| formula | system | functional | remark | result |
|---|---|---|---|---|
| interstitial H in a non-crystalline In-Ga-Zn mixed oxide (In:Ga:Zn = 2:1:1 by moles of metal) | structure 4, 171 atoms per cell, E_F = E_C, μ = ½E(H2) | HSE06 (relaxed in HSE06) | a learned potential made the glass; not checked against measurements | formation energy of the most favorable site in the +1 charge state -1.15 eV; defect formation energy at the lowest-energy site (q = -1, only the hydride counted for q = -1) 0.59 eV |
| interstitial H in amorphous InGaZnO4 of low density (5.24 g/cm³) | 168-atom sample no. 6, Fermi level at the conduction band minimum, against ½H2 | HSE06 hybrid DFT | a learned potential made the glass; not checked against measurements | defect formation energy at the lowest-energy site (q = -1, only the hydride counted for q = -1) 0.23 eV |
| interstitial H in a non-crystalline In-Ga-Zn mixed oxide (In:Ga:Zn = 2:1:3 by moles of metal) | structure 7, 162 atoms per cell, E_F = E_C, μ = ½E(H2) | DD-PBE0 | a learned potential made the glass; not checked against measurements; includes a lasting rearrangement of the glass | lowest formation energy over all sites for a hydroxyl next to two trapped electrons at charge -1 -1.00 eV |
| oxygen vacancy (V_O) in amorphous gallium zinc oxide with Ga:Zn = 5:1 | structure 7, 174 atoms per cell, E_F = E_C, μ = ½E(O2) | HISS | a learned potential made the glass; not checked against measurements | formation energy of the most favorable site in the +2 charge state 4.82 eV; formation energy of the most favorable site in the 0 charge state 3.33 eV |
| an O vacancy in amorphous In-Ga oxide (In:Ga = 1:1) | 180-atom sample no. 2, Fermi level at the conduction band minimum, against ½O2 | HISS | a learned potential made the glass; not checked against measurements | formation energy of the most favorable site in the 0 charge state 3.03 eV |
| interstitial H in amorphous Ga-Zn oxide (Ga:Zn = 1:5) | 150-atom sample no. 4, Fermi level at the conduction band minimum, against ½H2 | r2SCAN meta-GGA | a learned potential made the glass; not checked against measurements; includes a lasting rearrangement of the glass | lowest formation energy over all sites for a hydroxyl next to two trapped electrons at charge -1 0.33 eV |
| oxygen vacancy (V_O) in amorphous indium gallium oxide with In:Ga = 1:5 | structure 6, 180 atoms per cell, E_F = E_C, μ = ½E(O2) | HSE06 hybrid DFT | a learned potential made the glass; not checked against measurements | formation energy of the most favorable site in the 0 charge state 2.33 eV |
| oxygen vacancy (V_O) in amorphous indium zinc oxide with In:Zn = 5:1 | structure 2, 174 atoms per cell, E_F = E_C, μ = ½E(O2) | HSE06 hybrid DFT | a learned potential made the glass; not checked against measurements | formation energy of the most favorable site in the +2 charge state 1.20 eV; formation energy of the most favorable site in the 0 charge state 2.02 eV |